Simulation summary

Crystal  Symmetry  Case  Theory  Remark  Result
gas-phase reaction H2O + SiCl(OSiH3)3 → HCl + Si(OH)(OSiH3)3  -  second reactant: a molecular model of a chloride; surface modeled: silica  transition-state theory with Eckart tunneling on ωB97M-V//ωB97X-D3(BJ)  not checked against measurements  log10 of the reaction efficiency k/k_coll at 100 °C in the high-pressure limit -15.4; log10 of the reaction efficiency k/k_coll at 200 °C in the high-pressure limit -13.3; log10 of the reaction efficiency k/k_coll at 300 °C in the high-pressure limit -11.8; log10 of the reaction efficiency k/k_coll at 400 °C in the high-pressure limit -10.8
Al2Au  Fm-3m  freestanding nanowire (growth direction [110], diameter 0.47 nm), modeled as a periodic Al3Au cell of 4 atoms  r2SCAN meta-GGA  not checked against measurements; partly reconstructed from the ideal cut  excess energy with respect to bulk at 0 K with metallic aluminum as the reference for surplus atoms 1.296 eV/atom; excess energy normalised by nominal surface area (T = 0 K, extra atoms referred to aluminum metal) 1.34 J/m^2